Simulation summary

compound; space group; system; functional; remark; work-function shift Δφ with respect to the clean surface [eV]
cubic Mo (molybdenum); Im-3m; solute element Au at the (110)-oriented free surface, stepped (5 4 -1) surface without reconstruction, 11.5 Å terraces, steps parallel to [1-11], one step-edge Mo replaced by Au every 8.1 Å along the step; PBEsol; converged only to about 0.04 eV; 0.08